Computed values

| formula | symmetry | theory | mean distance d_avg of the 5 nearest atoms from the Ge site [Å] |
|---|---|---|---|
| ZrGe3O8 | Pm, monoclinic | DFT (PBE) | 1.870 |